optB88-vdW on rev-vdW-DF2 geometries run on bare Cu(100), ordered monolayer of the carboxylic acid C12H24O2 (R-COOH → RCOO* + ½ H2, R = undecyl), 4.51 molecules per nm², 2 per cell (remark: not checked against measurements; noisy by about 0.05 eV) finished: Φ_bare = 4.85 eV